Simulation summary

Co3 Ni3 Sb2 in No. 99 / DFT (LDA) / net moment: 0.08 μB/atom